DFT results

| formula | case | method | remark | result |
|---|---|---|---|---|
| amorphous SiO2 with 4.1×10¹⁴ OH/cm² | reaction O-H* + Ru(EtCp)2 → O-Ru(EtCp)* + EtCpH (Ru(EtCp)2 = bis(ethylcyclopentadienyl)ruthenium) at a full inhibitor layer of (3-aminopropyl)triethoxysilane (bound by APTES + H* → SiC7H18NO2* + C2H6O; 1.4 per nm²), less one molecule per cell,, lateral cell area 1.45 nm², under 10 Pa of gas | transition-state theory on HSE06-D3(BJ)//r²SCAN+rVV10 | not checked against measurements; one patch of a glass that a learned potential made; the product can fall back, so it assumes a further step that takes 1 s; the slab has a lower form; with estimated vibrations | log10 of net reaction events per site per second at 150 °C, disregarding competing reactions -20.8; log10 of net reaction events per site per second at 250 °C, disregarding competing reactions -17.1; log10 of net reaction events per site per second at 350 °C, disregarding competing reactions -14.8 |
| wurtzite gallium nitride | antisite Ga on the N sublattice, charge +1, spin 3/2, about C3v symmetry, nucleus: Ga with 4 N at 1.96 to 1.97 Å, 3.27 Å from the atom with the most spin | DD-PBE0 on HSE06 geometries | - | ⁶⁹Ga nuclear quadrupole coupling eQV_zz/h 0.94 MHz; Voronoi spin population of the atom 0.004 electrons |
| bcc Mo Σ9(114)[1-10] STGB (interstitial O at the boundary) | O at one atom per 0.21 nm² of GB, loading along the GB normal at 0 K, no Poisson relaxation, 36-site bicrystal cell, narrowest dimension 4.5 Å, GB separation 14 Å, strain from clean bicrystal length L0, σ > 0 in tension | GGA-PBEsol | - | axial stress at an applied strain of 12% 22.4 GPa |
| a-HfO2 with OH coverage of 6.7 nm⁻² | O atom (bonded to C, and to Hf of the surface) of intact adsorbed benzaldehyde, adsorbate coverage of 0.84 per nm² | r²SCAN+rVV10 | one small patch, and a learned potential made the glass | r(O-C) 1.23 angstrom; d(O–Hf_surf) 2.36 angstrom; Δz above the uppermost heavy atom of the adsorbate-free surface -1.5 angstrom |